First-principles data

Crystal; Space group; Method; Result
LiMn₂O₂(PO₄); P1̄, No. 2; r²SCAN+U; theoretical band gap 2.07 eV
K2Cr3Cl2F6; P21/c; r²SCAN+U; total magnetic moment per atom 0.00 μB/atom
Mn₄Ni₃Cu₃Si₂; P6̄m2, No. 187; r2SCAN; theoretical band gap 0.00 eV
K₂NaTlF₆; Fm3̄m, No. 225; HSE06; theoretical band gap 5.72 eV
Fe₅Sb₄; P6₃/mmc, No. 194; PBE; total magnetic moment per atom 0.34 μB/atom
Lu(CN₂)Cl; Cccm, No. 66; PBE; formation enthalpy -1.08 eV per atom
LiAlSnSe4; I-4; HSE06; theoretical band gap 2.83 eV
lithium tetrahydroborate; P4₂/nmc, No. 137; r2SCAN; total magnetic moment per atom 0.00 μB/atom
Ag₂FeO₄; Fd3̄m, No. 227; r²SCAN+rVV10; theoretical band gap 0.33 eV
C₄S₄F₆; P1̄, No. 2; r²SCAN+D4; theoretical direct gap E_g^dir 1.13 eV
KMn₄AsSe₃; C2/m, No. 12; r²SCAN+rVV10; formation enthalpy -0.88 eV per atom
Nd3CoNi2Ga3; P-62m; PBE; "modulus of rigidity (G) 19.9 GPa; modulus of elasticity 55 GPa"
Ni3Bi2Se2; R-3m; r²SCAN+rVV10; total magnetic moment per atom 0.00 μB/atom
NaW₂O₆; P4̄m2, No. 115; r2SCAN; formation enthalpy -2.19 eV per atom
Na₂Co₂O₅; Ccc2, No. 37; r2SCAN; theoretical direct gap E_g^dir 1.32 eV
BaEuSi₄; P3̄m1, No. 164; r2SCAN; total magnetic moment per atom 0.00 μB/atom